Q: What does r2SCAN+rVV10 give for YPt<sub>3</sub> (100) (Pm-3m) on BeO (11-20) (P6<sub>3</sub>mc)?
A: The shortest distance across is 2.21 Å and the interface dipole is 0.15 eV.

Task: estimate the r2SCAN with HSE06 band edges result for crystalline Re deposited on a-Al<sub>2</sub>O<sub>3</sub>, with 2 interfacial O atoms per nm² (remark: a learned potential made the glass; doubtful).
Answer: hole barrier 3.95 eV

Task: estimate the a dielectric-dependent hybrid with spin–orbit coupling result for the K<sub>x</sub>Na<sub>1−x</sub>NbO<sub>3</sub> (x = 0.5)–KTaO<sub>3</sub> heterointerface (substrate: KTaO<sub>3</sub>(001)).
Answer: hole barrier from the first layer into the second 0.236 eV, calculated first layer's gap 2.963 eV and calculated second layer's gap 3.775 eV

Task: estimate the r2SCAN with HSE06 band edges result for Pb<sub>3</sub>Nb deposited on a-HfO<sub>2</sub> (remark: a learned potential made the glass; doubtful).
Answer: hole barrier 3.896 eV

Task: estimate the r2SCAN with hybrid band edges result for an a-Nb<sub>0.7</sub>Si<sub>0.3</sub>O<sub>2.35</sub>/4H-SiC gate stack (remark: a learned potential made the glass).
Answer: hole barrier 2.584 eV

Task: estimate the r2SCAN+rVV10 with HSE06 band edges result for a Rh (001)/Sr-ended SrHfO<sub>3</sub> (010) stack.
Answer: electron barrier 2.64 eV

Q: What does r2SCAN+rVV10 give for Ag (111) (Fm-3m) on Te (10-10) (P3<sub>1</sub>21)?
A: The shortest distance across is 2.65 Å and the interface dipole is 0.09 eV.

Task: estimate the r2SCAN+rVV10 with HSE06 band edges result for CuInSe<sub>2</sub> (110) (I-42d) deposited on InGaP<sub>2</sub> (112) (P-4m2) [zincblende (110)], fit 2 (remark: not checked against measurements).
Answer: valence offset (film less substrate) 0.13 eV and conduction offset (film less substrate) -0.91 eV

Q: What does a dielectric-dependent hybrid with spin–orbit coupling give for Sr0.5Ca0.5HfO3/Sr0.5Pb0.5HfO3 on KNbO3(001)?
A: The hole barrier from the first layer into the second is -1.106 eV, the calculated first layer's gap is 6.448 eV and the calculated second layer's gap is 3.891 eV.

Task: estimate the r2SCAN+rVV10 with HSE06 band edges result for P63/mmc WS2(0001) on P-4m2 Ga2AsP(112) [zincblende (110)].
Answer: valence offset (film less substrate) -0.03 eV and conduction offset (film less substrate) -0.29 eV

Task: estimate the dielectric-dependent PBE0 result for an a-Y<sub>0.6</sub>Mg<sub>0.4</sub>O<sub>0.79</sub>N<sub>0.34</sub>/4H-SiC gate stack (remark: a learned potential made the glass).
Answer: calculated insulator gap 3.585 eV

Q: What does r2SCAN+rVV10 give for GaS (0001) (P6<sub>3</sub>/mmc) on CaMg<sub>2</sub>N<sub>2</sub> (0001) (P-3m1)?
A: The work of separation is 0.50 J/m², the shortest distance across is 2.73 Å and the interface dipole is 0.63 eV.

Task: estimate the r2SCAN+rVV10 result for P63mc BeO(10-10) on Fdd2 PdF4(010).
Answer: work of separation 1.35 J/m², shortest distance across 1.63 Å and interface dipole -3.18 eV

Q: What does HSE06 give for the Ge/Si(110) heterojunction with P on an interfacial Ge or Si site (1.59×10¹⁴/cm²)?
A: The energy relative to the main interface site (in place of Si, in the interior of Si) is -0.03 eV, the energy relative to the main interface site (in place of Si, in the third atomic layer of Si) is 0.00 eV, the energy relative to the main interface site (in place of Si, in the second atomic layer of Si) is 0.01 eV and the energy relative to the main interface site (in place of Ge, in the interior of Ge) is 0.03 eV.

Q: What does r2SCAN+rVV10 with HSE06 band edges give for B<sub>6</sub>P (01-12) (R-3m) contacted by TaIr<sub>3</sub> (110) (Pm-3m) (remark: this method failed a lab check: a barrier's change between two metals on one substrate)?
A: The electron barrier is 1.44 eV and the hole barrier is 1.76 eV.

Q: What does r2SCAN+rVV10 give for P21 HfZrO4(001) on Fm-3m TiC(100) (remark: an idealized interface; this method failed its lab check)?
A: The inverse interface capacitance with relaxed ions is 0.5 m²/F and the added equivalent oxide thickness with relaxed ions is 0.2 Å.

Q: What does r2SCAN+rVV10 give for a Mo (110)/Sc<sub>2</sub>O<sub>3</sub> (110) stack (remark: this method failed a lab check: a work of adhesion's change between two substrates)?
A: The work of separation is 1.64 J/m², the work of adhesion (at most twice the metal's surface energy) is 1.64 J/m² and the contact angle is 121 degrees.

Q: What does r2SCAN+rVV10 give for Mo (110) (Im-3m) on Dy (0001) (P6<sub>3</sub>/mmc)?
A: The work of separation is 3.55 J/m², the shortest distance across is 2.80 Å and the contact potential is 1.31 eV.

Task: estimate the r2SCAN+rVV10 result for Rh(111) on SrMoO4(001) (scheelite structure) (remark: this method failed a lab check: a work of adhesion's change between two substrates).
Answer: work of separation 0.93 J/m², work of adhesion (at most twice the metal's surface energy) 0.93 J/m² and contact angle 131 degrees

Q: What does HSE06 with spin–orbit coupling give for the Al<sub>x</sub>Ga<sub>1−x</sub>N (x = 0.0625)–In<sub>x</sub>Al<sub>1−x</sub>N (x = 0.0625) heterointerface (substrate: GaN(0001)) (remark: this method failed a lab check: barrier for holes)?
A: The hole barrier from the first layer into the second is 0.474 eV.

Task: estimate the dielectric-dependent PBE0 result for an a-Si<sub>2</sub>Ta<sub>2</sub>O<sub>9</sub>/Ge gate stack (remark: a learned potential made the glass; this method failed its lab check).
Answer: calculated insulator gap 6.757 eV

Task: estimate the r2SCAN+rVV10 result for Zr<sub>5</sub>Ge<sub>3</sub> (0001) (P6<sub>3</sub>/mcm) on TaB<sub>2</sub> (0001) (P6/mmm).
Answer: work of separation 4.18 J/m², shortest distance across 2.70 Å and contact potential -0.85 eV

Q: What does r2SCAN+rVV10 give for a CuZn (110)/Al-ended Ti<sub>2</sub>AlC (0001) stack?
A: The work of separation is 2.66 J/m², the work of adhesion (at most twice the metal's surface energy) is 2.66 J/m², the contact angle is 50 degrees and the spacing is 2.04 Å.

Task: estimate the r2SCAN+rVV10 with HSE06 band edges result for Sc<sub>2</sub>O<sub>3</sub> (110) (Ia-3) deposited on Lu<sub>2</sub>O<sub>3</sub> (110) (Ia-3).
Answer: valence offset (film less substrate) 0.05 eV and conduction offset (film less substrate) 0.02 eV